Simulation summary

Q: What does revPBE give for face-centered cubic tantalum (remark: doubtful: it includes the strain energy of another functional's geometry)?
A: The structural energy difference ΔE relative to the bcc phase is 235.8 meV atom⁻¹.